Calculated properties

crystal, symmetry, case, method, remark, result
C_Se substitution with a neighbouring V_Se on the far side of free-standing 1L 2H-MoSe2, -, -, HSE06, such values missed their lab check, transition level above valence band (+1/0) -0.13 eV; transition level below conduction band (+1/0) 2.10 eV; transition level relative to the vacuum level (+1/0) -5.85 eV; transition level above valence band (0/-1) 1.49 eV; transition level below conduction band (0/-1) 0.49 eV; transition level relative to the vacuum level (0/-1) -4.24 eV
"amorphous Si2N2O with 1.7 NH2, 3.4 OH and 3.4 NH per nm², after replacing 3.4 OH per nm² by Br", -, surface unit cell of 1.18 nm², r²SCAN+rVV10, one patch of a glass that a learned potential made; the starting surface has a lower form, "mean Bader charge before the modification (surface Si bonded to 1 Br of the added atoms) 3.27 e; mean Bader charge after the modification (surface Si bonded to 1 Br of the added atoms) 3.15 e; mean length of the intact back bonds to N, O before the modification (surface Si bonded to 1 Br of the added atoms) 1.709 Å; mean length of the intact back bonds to N, O after the modification (surface Si bonded to 1 Br of the added atoms) 1.698 Å"
polar orthorhombic hafnia, Pca21, "Zr–Zr defect pair (Zr_Hf–Zr_Hf), charge -1, spin 1/2, about C1 symmetry, nucleus: Hf with 7 O at 2.04 to 2.27 Å, 3.52 Å from the atom with the most spin", DD-PBE0 on HSE06 geometries, hardly checked against measurements for such a metal; the electron may be partly the host's own; the isotropic part lacks core polarization, isotropic ¹⁷⁷Hf hyperfine coupling a 11.7 MHz; axial ¹⁷⁷Hf hyperfine coupling b (A∥ = a + 2b) 0.34 MHz
TiO2 (amorphous), -, "reaction Ti-O + CH3OH → Ti-OCH3 + H-O of one molecule with one Ti-O bond, for one representative 1.96 Å Ti–O bond, attacked Ti coordinated by 6 O, leaving O by 3 Ti, at 99° and 102° to the breaking bond", r²SCAN+rVV10, "barely checked against measurements; a learned potential made the glass; other bonds change too; probably about 0.2 eV too low, to judge by coupled cluster on molecules; the search is unsure in glasses with a metal; the attacked bond doesn't fully break", transition-state energy (relative to the free gas and the empty glass) 3.75 eV
reaction Hf(MeCp)(NH)* → Hf(MeCp)N* + H* on Hf/N-terminated HfN(100), -, -, harmonic transition-state theory on optB88-vdW//rev-vdW-DF2, "the same calculation in rev-vdW-DF2 missed its lab check on barriers; the barrier may be too low, as DFT didn't follow the whole path", "log10 of the forward rate constant in s⁻¹ (200 °C) 2.9; log10 of the forward rate constant in s⁻¹ (300 °C) 4.6; log10 of the forward rate constant in s⁻¹ (400 °C) 5.8; log10 of the backward rate constant in s⁻¹ (300 °C, per site at unit coverages) 6.9"
a (001) superlattice of perovskite SrTiO3 and SrZrO3, -, "1 and 3 cation planes in turn, stress-free, space group Pc", r²SCAN+rVV10, not checked against measurements, share of O in the valence band edge 0.97; share of Ti in the conduction band edge 0.84; share of O in the conduction band edge 0.12
"aqueous conversion of [Zn(C3H4N2)3(H2O)3]²⁺ (octahedral, singlet, ligand bound by 3 ring N, protonated at ring N ×3) to [Zn(C3H4N2)3(H2O)2]²⁺ (trigonal bipyramidal, singlet, ligand bound by 3 ring N, protonated at ring N ×3)", -, "balanced by liquid water; ligand, in any protonation state: imidazole", ωB97M-V/SMD//B3LYP-D4 with 12 explicit outer waters and a learned potential's vibrations, not checked against measurements; unsure by about 10 kJ/mol, standard Gibbs energy change at 25 °C 9.0 kJ/mol
zinc-blende ZnSe, F-43m, "N on Se's site, charge -1, no free-carrier scattering", HSE06 (partly with r²SCAN force constants) + T-matrix and Boltzmann transport, the same calculation in r2SCAN missed its lab check on dopants that give free carriers; the defect's scattering is probably a little low, threshold defect concentration (lowering the lattice thermal conductivity at 300 K by 10%) 3.8e+19 cm⁻³; threshold defect concentration (lowering the lattice thermal conductivity at 300 K by 50%) 7e+20 cm⁻³
freestanding (100)-oriented tetragonal ZrO2 (P42/nmc) thin film with a thickness of 8 cation layers, -, "atomic oxygen chemisorbed as peroxide, 3 per side in each 37 Å² surface cell, axes of the 3.6 × 3.6 × 5.2 Å cell", r²SCAN+rVV10, not checked against measurements; it may have no barrier to the lower form; only metastable, change from the bulk in the spacing between cation layers 1 and 2 (counted from the face with the higher vacuum level) -6.5 %; change from the bulk in the spacing between cation layers 2 and 3 (counted from the face with the higher vacuum level) 3.6 %; change from the bulk in the spacing between cation layers 3 and 4 (counted from the face with the higher vacuum level) -0.4 %; change from the bulk in the spacing between cation layers 4 and 5 (counted from the face with the higher vacuum level) -0.6 %; change from the bulk in the spacing between cation layers 5 and 6 (counted from the face with the higher vacuum level) 1.1 %; change from the bulk in the spacing between cation layers 6 and 7 (counted from the face with the higher vacuum level) 1.9 %
the aqueous oxidation of the Si-Ge bond of SiH(GeH3)(OH)-GeH3 (a cluster model of SiGe) by H2O2 with HF, -, "3 further explicit waters, etchant at 1 mol/L, its parts already together, multistep oxidation", LC-ωPBE-D3(BJ)/SMD//B3LYP-D4, this method missed its lab check; ωB97M-V's barriers for Ge and SiGe are far above those from measured etch rates, "Gibbs energy barrier at 25 °C (largest rise from the reactants or any minimum reached first) 105.7 kJ/mol; log10 of the Eyring rate per bond in s⁻¹ (25 °C, 1 mol/L of preassociated etchant) -5.7"
the gas-phase ligand exchange HfF4 + SnCl4 → HfClF3 + SnCl3F, -, -, r²SCAN-D4//ωB97X-D3(BJ), not checked against measurements, reaction enthalpy at 298 K 49.5 kJ/mol
a bilayer of GaSe-type Ga2SSe (Se-Ga-Ga-S from the bottom) on ZrS2 in AbC AbbA stacking, -, "sites lettered from the bottom, anions in capitals, strained to a common lattice", optB86b-vdW, not checked against measurements, valence band maximum relative to the vacuum above -6.210 eV; conduction band minimum relative to the vacuum above -5.602 eV
pristine platinum (111) substrate, -, "O atom (in C12H9Co2O6; bonded to C; O-C 1.17 Å; one of 4 alike) of reacted dicobalt hexacarbonyl tert-butylacetylene (split into C12H9Co2O6 (on Pt) and H (on Pt)), areal coverage of 0.94 per square nanometer", r²SCAN ΔSCF on r²SCAN+rVV10 geometries, "its lab check passed, but had no case like this; other products may be lower", "core-level O 1s binding energy (from the Fermi level, calibrated to one measured line) 531.02 eV"
the gas-phase oxygen transfer Pt(CH3)2(CO)2 + N2O → PtO(CH3)2(CO)2 + N2, -, -, ωB97M-V//ωB97X-D3(BJ), -, Eckart tunneling factor at the highest transition state (100 °C) 1.2; Eckart tunneling factor at the highest transition state (200 °C) 1.1; Eckart tunneling factor at the highest transition state (300 °C) 1.1; Eckart tunneling factor at the highest transition state (400 °C) 1.1
transition state for the gas-phase ligand-exchange reaction Rh(CH2CHCH2)3 + GeH4 → RhH(CH2CHCH2)2 + GeH3CH2CHCH2, -, S = 0 pathway, ωB97X-D3(BJ), -, Ge-C distance (forming bond) 2.17 Å; Ge-C Mayer bond order (forming bond) 0.68
a-GaZnO (Ga:Zn = 1:5), -, "Zn atom (neighbours O at 1.91, 2.01 and 2.13 Å; H at 1.63 Å; nearest metal Zn at 2.69 Å; 1.63 Å from the defect) at an O vacancy holding one H (charge -1; as H on metal; the missing O was bonded to 1 Ga and 2 Zn; nearest metals Ga at 1.5 Å, Zn at 1.5 Å, Zn at 1.9 Å, Zn at 3.1 Å and Zn at 3.2 Å)", HSE06 ΔSCF on r²SCAN geometries, "not checked against measurements; a learned potential made the glass; it may ionize in a larger cell; metals trap two of the electrons, and in HSE06 such forms are almost never as stable as charge +1; without the cell's charged background, about 0.2 eV higher per unit of positive charge", core-level Zn 2p binding-energy shift (relative to its element's mean in the defect-free film) -0.50 eV
diamond cubic silicon, Fd-3m, "Sb–Si defect pair (Sb_Si–Si_i), total spin moment of 1 μB in the +2 charge state and 0 μB in the +1 charge state", r²SCAN, "it has rearranged away from the named sites; the pair isn't bound at some charges; such barriers missed their lab check, and real ones can be far lower", Marcus capture barrier (electron capture at charge +2) 0.50 eV; classical capture barrier from the configuration-coordinate curves (hole capture at charge +1) 0.02 eV; Marcus capture barrier (hole capture at charge +1) 0.02 eV
amorphous In-Ga-Zn oxide (In:Ga:Zn = 1:3:2), -, "O atom (neighbours Ga at 1.85 Å (which has 4 O), Ga at 1.89 Å (4 O), Ga at 1.98 Å (5 O), In at 2.49 Å (6 O); 2.43 Å from the defect) at an O vacancy (charge +2; the missing O was bonded to 1 In, 2 Ga and 1 Zn; nearest metals In at 2.0 Å, Ga at 2.3 Å, Zn at 2.4 Å, Ga at 2.4 Å and In at 2.7 Å)", r²SCAN with half a core hole, such values missed their lab check; a learned potential made the glass; includes a lasting rearrangement of the glass, shift of the onset of the O K-edge absorption (relative to the same atom without the defect) 0.41 eV; shift of the centroid of the O K-edge absorption (relative to the same atom without the defect) -0.39 eV
exchange reaction SiH3N(CH3)2(g) + BBr3(g) → SiH2BrN(CH3)2(g) + BHBr2(g), -, -, transition-state theory with Eckart tunneling on r²SCAN-D4//ωB97X-D3(BJ), not checked against measurements, "log10 of the rate constant in cm³ molecule⁻¹ s⁻¹ (100 °C, high-pressure limit) -19.1; log10 of the rate constant in cm³ molecule⁻¹ s⁻¹ (200 °C, high-pressure limit) -18.4; log10 of the rate constant in cm³ molecule⁻¹ s⁻¹ (300 °C, high-pressure limit) -17.9; log10 of the rate constant in cm³ molecule⁻¹ s⁻¹ (400 °C, high-pressure limit) -17.5"
N on Si's site with added H near the interface of nitrided SiO2 on 4H-SiC(11-20), -, "2.3 Å from interface 1, 4H-SiC side", TASK, one site in one model; one charge is only metastable; the passivant doesn't stay bonded at the defect; includes a wider rearrangement of the stack; the same calculation in HSE06 missed its lab check, transition level above valence band of 4H-SiC (0/-1) 5.43 eV; transition level above valence band of 4H-SiC (0/-2) 3.99 eV
gaseous MnEt(CO)5, -, name: pentacarbonyl(ethyl)manganese, B2GP-PLYP-D3(BJ)//ωB97X-D3(BJ), not checked against measurements; the double hybrid and the other functionals disagree; spin-contaminated, adiabatic ionization energy 8.87 eV
V_O point defect at the 180° DW on (010) in o-Hf0.5Zr0.5O2 (Pca2_1), -, "with the tetragonal pattern kept and the polar layers in register, cations ordered in planes that alternate along c, at -2% biaxial strain across the polar axis, charge 0, defect at (0.25, 0.75, 0.25) of the non-polar parent's cell, 3-fold O site, one defect per 53 Å² of wall, wall moving with oxygen staying in its cation tetrahedron", LDA on r²SCAN+rVV10 geometries, "not checked against measurements; may be far too low, as this method favours a form midway through the step", barrier for the wall to step through the defect (easier direction) 0.199 eV; barrier for the wall to step through the defect (harder direction) 0.211 eV; barrier for the same area of wall without the defect 0.204 eV
RuO2, P42/mnm, "He trapped at a vacancy of O, He next to 3 Ru and 1 O", RPBE on rescaled r²SCAN geometries, "not checked against measurements; run without spin, though r2SCAN would give the crystal moments; it has a very soft mode at the vacancy, so its vibrations are rough", "binding energy of interstitial He to the vacancy (positive if they attract, with zero-point energy from r2SCAN) 1.37 eV"
the aqueous equilibrium [SiO2(OH)2]²⁻ + C7H6O3 ⇌ [SiO(C7H4O3)(OH)2]²⁻ + H2O, -, "ligand, in any protonation state: salicylate", r²SCAN-D4/SMD//B3LYP-D4 with 12 explicit outer waters, "not checked against measurements, and ωB97M-V/SMD's mean absolute error on binding constants is 2.5 log units", log10 of the equilibrium constant at 25 °C 2.0
gas-phase dissociation TiCl3(dmp) → TiCl2(dmp) + Cl, -, dmp: 3-dimethylaminopropyl, B2GP-PLYP-D3(BJ)//ωB97X-D3(BJ), not checked against measurements, bond dissociation energy at 0 K 3.77 eV
W, Im-3m, "ordered alloy with Zr on 1 of 16 W sites, neutral W15Zr cell of symmetry Pm-3m, in tension along [100], other stresses relaxed", RPBE, -, true tensile stress (at 1% tensile strain) 3.75 GPa; true tensile stress (at 2.5% tensile strain) 8.86 GPa; true tensile stress (at 5% tensile strain) 15.8 GPa; true tensile stress (at 7.5% tensile strain) 20.7 GPa; true tensile stress (at 10% tensile strain) 24.0 GPa; true tensile stress (at 12.5% tensile strain) 26.0 GPa
MoN, Pnma, "P migration by the interstitial mechanism, at rest P takes a site of N and pushes that atom out, in the fastest direction, along [001]", r²SCAN + harmonic transition-state theory, "not checked against measurements; the small cell strains the interstitial, raising its energy; the small cell strains the saddle, raising its energy; one saddle of the network is mostly a move of host atoms, with an assumed prefactor; a lower path may have been missed; most of the impurity would be trapped at vacancies, so a measured diffusivity would be lower; reaching this path from the most stable site may cost more", log10 of the diffusivity in m²/s (100 °C) -50.9; log10 of the diffusivity in m²/s (400 °C) -31.2; log10 of the diffusivity in m²/s (800 °C) -22.2; activation energy of diffusion (Arrhenius slope at 400 °C) 3.26 eV; log10 of the diffusion prefactor D0 in m²/s (400 °C) -6.8
gaseous NiCp(allyl), -, name: (allyl)(cyclopentadienyl)nickel, G0W0@ωB97X-D3(BJ)//ωB97X-D3(BJ), not checked against measurements, "binding energy of occupied level 7 (counted from the highest, with levels of like energy grouped) 11.2 eV; binding energy of occupied level 8 (counted from the highest, with levels of like energy grouped) 12.9 eV; binding energy of occupied level 9 (counted from the highest, with levels of like energy grouped) 13.2 eV; binding energy of occupied level 10 (counted from the highest, with levels of like energy grouped) 13.6 eV; binding energy of occupied level 11 (counted from the highest, with levels of like energy grouped) 13.7 eV; binding energy of occupied level 12 (counted from the highest, with levels of like energy grouped) 14.6 eV"
bare Al(111), -, "band of the rock of CH3 bonded to N (mixed with the umbrella of CH3 bonded to Si; the highest in wavenumber of 3 such; one mode per cell) at the reacting site after the step SiMe3* → SiMe2* + Me* (earlier: SiMe3(NMe2) dissociates at its bond to NMe2), 1.1 nm² cell", r²SCAN+rVV10, such values missed their lab check in r2SCAN+rVV10; the product may have lower forms, harmonic wavenumber 1226 cm-1
MoOCl4 on CO-precovered Mo(110) (10.7 CO/nm²), -, 1.12 nm² surface supercell, r²SCAN+rVV10//rev-vdW-DF2, the same calculation in rev-vdW-DF2 missed its lab check on clean surfaces; a pose with a barely broken bond is lower; an adsorbed state may be short-lived; it may split as it lands, adsorption energy (negative if bound) -0.39 eV
10-cation-layer free-standing slab of F-43m zinc blende ZnO bounded by (110) faces, -, "Miller indices referred to a 4.5 × 4.5 × 4.5 Å cell, 2×2 surface cell, 3 HF adsorbed per 58 Å² cell on each surface", one-shot HSE06 on r²SCAN+rVV10 orbitals and geometries, not checked against measurements; sensitive to the arrangement of H; the k-mesh can miss a band edge, "electron affinity (from the bulk band edge, mean of both faces) 5.08 eV"
gas-phase protolysis Ti(CH3)2Cp2 + HCOOH → Ti(HCOO)(CH3)Cp2 + CH4, -, -, transition-state theory with Eckart tunneling on PW6B95-D3(BJ)//ωB97X-D3(BJ), the same calculation in ωB97M-V missed its lab check on rates, "log10 of the rate constant in cm³ molecule⁻¹ s⁻¹ (100 °C, high-pressure limit) -19.3; log10 of the rate constant in cm³ molecule⁻¹ s⁻¹ (200 °C, high-pressure limit) -18.5; log10 of the rate constant in cm³ molecule⁻¹ s⁻¹ (300 °C, high-pressure limit) -17.9; log10 of the rate constant in cm³ molecule⁻¹ s⁻¹ (400 °C, high-pressure limit) -17.5"